Calculations on an O atom (bonded to 1 In and 2 Ga; 2.17 Å from the defect) at interstitial H (charge +1; as a hydroxyl; nearest metals Ga at 2.4 Å, Zn at 2.4 Å, Ga at 2.6 Å, In at 2.9 Å and Ga at 3.1 Å) in amorphous In-Ga-Zn oxide (In:Ga:Zn = 1:3:6) with HSE06 on r2SCAN geometries (remark: such values missed their lab check; a learned potential made the glass) yield a C_Q (e²qQ/h) of ¹⁷O of 4.43 MHz.
Calculations on an O atom (neighbours In at 2.02 Å (which has 5 O), In at 2.05 Å (5 O), In at 2.17 Å (5 O); 2.24 Å from the defect) at an O vacancy (charge +2; the missing O was bonded to 3 In; nearest metals In at 2.3 Å, In at 2.6 Å, In at 2.7 Å, Ga at 2.8 Å and Ga at 3.1 Å) in amorphous InGaZnO4 cooled from the melt at 3 K/ps with HSE06 on r2SCAN geometries (remark: such values missed their lab check; a learned potential made the glass) yield a C_Q (e²qQ/h) of ¹⁷O of 6.05 MHz and an EFG asymmetry parameter η of 0.38.
With DFT (r2SCAN), we obtain for an O atom (bonded to 3 Ga and 1 Zn; to 2 Ga and 1 Zn without the defect; 2.76 Å from the defect) at interstitial H (charge -1; as H on metal; nearest metals Zn at 1.7 Å, Zn at 1.7 Å, Zn at 2.4 Å, Zn at 3.1 Å and In at 3.1 Å) in amorphous In-Ga-Zn-O (In:Ga:Zn = 1:3:2) (remark: such values missed their lab check; a learned potential made the glass; usually not the lowest form at this charge) a C_Q (e²qQ/h) of ¹⁷O of 2.96 MHz and an EFG asymmetry parameter η of 0.65.
With DFT (r2SCAN), we obtain for an O atom (bonded to 3 Ga; 3.65 Å from the defect) at interstitial H (charge -1; as H on metal; nearest metals Ga at 1.5 Å, Ga at 1.9 Å, Ga at 2.9 Å, Ga at 3.2 Å and Ga at 3.3 Å) in glassy Ga2O3 (remark: such values missed their lab check; a learned potential made the glass; usually not the lowest form at this charge) a C_Q (e²qQ/h) of ¹⁷O of 4.06 MHz and an EFG asymmetry parameter η of 0.59.
With LAK on r2SCAN geometries, we obtain for an O atom (bonded to 3 In; 3.66 Å from the defect) at an O vacancy holding two H (charge 0; as two H on metals; the missing O was bonded to 2 In and 2 Zn; nearest metals In at 2.1 Å, Zn at 2.2 Å, Zn at 2.3 Å, In at 2.3 Å and Zn at 3.3 Å) in amorphous InZnO_x (In/Zn = 2/1) (remark: such values missed their lab check; a learned potential made the glass) a C_Q (e²qQ/h) of ¹⁷O of 3.66 MHz.
Calculations on an O atom (bonded to 1 In and 2 Zn; to 2 In and 2 Zn without the defect; 3.15 Å from the defect) at an O vacancy (charge 0; the missing O was bonded to 1 In, 1 Ga and 2 Zn; nearest metals Zn at 1.7 Å, In at 1.7 Å, Ga at 2.0 Å, Zn at 2.4 Å and Zn at 3.5 Å) in amorphous In-Ga-Zn-O (In:Ga:Zn = 2:1:3) with LAK on r2SCAN geometries (remark: such values missed their lab check; a learned potential made the glass; it may ionize in a larger cell; includes a lasting rearrangement of the glass) yield a C_Q (e²qQ/h) of ¹⁷O of 3.72 MHz.
Calculations on an O atom (bonded to 1 In and 2 Ga at 1.84 to 2.18 Å) in amorphous InGaO_x (In/Ga = 1/1) (defect-free, melt-quenched sample 3) with r2SCAN with semicore states (remark: such values missed their lab check; a learned potential made the glass) yield a C_Q (e²qQ/h) of ¹⁷O of 5.75 MHz.
Calculations on an O atom (bonded to 1 In and 2 Ga; 2.62 Å from the defect) at interstitial H (charge +1; as a hydroxyl; nearest metals Ga at 2.3 Å, Ga at 2.5 Å, Ga at 2.5 Å, In at 2.6 Å and Zn at 3.0 Å) in amorphous In-Ga-Zn-O (In:Ga:Zn = 2:2:1) with HSE06 on r2SCAN geometries (remark: such values missed their lab check; a learned potential made the glass; the sign means little, as η is near 1) yield a C_Q (e²qQ/h) of ¹⁷O of -4.79 MHz.
Calculations on an O atom (bonded to 1 In and 2 Zn; 3.82 Å from the defect) at interstitial H (charge +1; as a hydroxyl; nearest metals Zn at 2.4 Å, Zn at 2.6 Å, Zn at 2.6 Å, Zn at 2.6 Å and Zn at 2.7 Å) in amorphous InZnO_x (In/Zn = 1/2) with DFT (r2SCAN) (remark: such values missed their lab check; a learned potential made the glass; the structure isn't a minimum in HSE06) yield a C_Q (e²qQ/h) of ¹⁷O of 2.97 MHz and an EFG asymmetry parameter η of 0.44.
With r2SCAN with semicore states, we obtain for an O atom (bonded to 1 In, 1 Ga and 1 Zn at 1.83 to 2.15 Å) in amorphous In-Ga-Zn-O (In:Ga:Zn = 5:1:3) (defect-free, melt-quenched sample 3) (remark: such values missed their lab check; a learned potential made the glass) a C_Q (e²qQ/h) of ¹⁷O of 3.33 MHz.